Calculated properties

c-silicon, complex of C on a lattice site and interstitial N (C_Si–N_i), charge 0, spin 1/2, about C1 symmetry, nucleus: Si with 4 Si at 2.36 to 2.45 Å, 3.37 Å from the atom with the most spin by r2SCAN on HSE06 geometries (remark: the isotropic part lacks core polarization) -> isotropic ²⁹Si hyperfine coupling a -72.6 MHz, axial ²⁹Si hyperfine coupling b (A∥ = a + 2b) 3.40 MHz